Al1 Cd1 P1 Se1 in No. 160, using the CdAlAsSe cell parameters; r2SCAN; mean distance to the nearest neighbour 2.483 Å; mean distance from the P site to its 4 nearest neighbours 2.495 Å
Al1 Pt1 Si1 in No. 216, using the PtGaSi cell parameters; r2SCAN; mean distance to the nearest neighbour 2.532 Å; mean distance from the Al site to its 4 nearest neighbours 2.532 Å
beta-cristobalite-type GeO2 in I-42d, +3% biaxial strain in the (001) plane, other dimensions held; r2SCAN; mean distance to the nearest neighbour 1.750 Å; shortest distance from O to its first shell of neighbours 1.750 Å; longest distance from O to its first shell of neighbours 1.750 Å
Lu1 P1 Pt1 in No. 187, using the YPtP cell parameters; r2SCAN; mean distance to the nearest neighbour 2.603 Å; mean distance from the Lu site to its 12 nearest neighbours 3.073 Å
ZrMo3Ge2 in I4mm, on the lattice of ZrTi3Ge2; r2SCAN; mean distance to the nearest neighbour 2.690 Å; mean distance from the Mo site to its first shell of neighbours 2.703 Å
β-cristobalite SiO₂ in No. 122, +3% strain along [100], no Poisson relaxation; HSE06; mean distance to the nearest neighbour 1.608 Å; shortest distance from O to its first shell of neighbours 1.606 Å; longest distance from O to its first shell of neighbours 1.614 Å
Sc2O3 in C2/m, on the lattice of Ga2O3; r2SCAN (remark: doubtful: a control may not isolate what it is meant to, or may not be quite as described); mean distance to the nearest neighbour 1.984 Å; mean distance from the Sc site to its first shell of neighbours 2.049 Å
O5 Ta2 in No. 12; PBEsol (remark: doubtful); mean distance to the nearest neighbour 1.878 Å; lattice constant a 8.556 Å; lattice constant c 5.792 Å; β of the conventional cell 131.2 °
Al1 Cu1 Ru2 in No. 166, using the Ru₂NiCu cell parameters; r2SCAN; mean distance to the nearest neighbour 2.574 Å; mean distance from the Al site to its 12 nearest neighbours 2.586 Å
ordered Mg₀.₅Zn₀.₅O in No. 12, -3% strain along [010], no Poisson relaxation; r2SCAN; mean distance to the nearest neighbour 2.082 Å; shortest distance from Mg to its first shell of neighbours 2.067 Å; longest distance from Mg to its first shell of neighbours 2.110 Å
ordered Ge₀.₂₅Si₀.₇₅ in No. 63, -2.25% biaxial strain parallel to (001), zero out-of-plane strain; r2SCAN; mean distance to the nearest neighbour 2.321 Å; shortest distance from Si to its first shell of neighbours 2.309 Å; longest distance from Si to its first shell of neighbours 2.365 Å
CaCu5-type SrPt₅, +2.4% biaxial strain parallel to (101̄0), zero out-of-plane strain; r2SCAN; mean distance to the nearest neighbour 2.803 Å; shortest distance from Sr to its first shell of neighbours 3.150 Å; longest distance from Sr to its first shell of neighbours 3.573 Å